Calculations on brownmillerite Sr2Fe2O5 (Pbcm, No. 57) (uniaxial [010] strain of -0.8%) with r²SCAN+rVV10 yield a density of electronic states g(E) within roughly 0.4 eV on either side of the Fermi level of 0.175 states/eV per atom, a spin polarisation near the Fermi level of -62.57 % and a highest spin moment of any atom of 3.806 Bohr magnetons. As measured, unstrained Sr2Fe2O5 (Pnma) has an ordered moment of 4.5 μB (for Fe, 77 K).
With DFT-HSE06, we obtain for ZnSiSb2 (Pna21, No. 33) a heat of formation of 0.0 eV/atom.
Calculations on Na2HF (P4/mmm, No. 123) with PET-MAD-S 1.6+D3(BJ) (machine-learned potential) yield an average volume per atom of 12 A^3/atom.
Calculations on NaBiPb2O6 (C2/m) with MACE-MPA-0 (machine-learned potential) yield a heat of formation of -1.2 eV/atom.